First-principles data

* Ru in P6_3/mmc, foreign Si atom on the (0001) crystal face, unreconstructed vicinal (01-19) surface, close-packed B steps (triangular microfacet) alternating with A steps, mean terrace width 10.5 Å, Si substituting for a surface Ru atom at the terrace center, one Si per 8.1 Å of step length: PBEsol (remark: converged only to about 0.04 eV) work function change relative to the clean surface -0.02 eV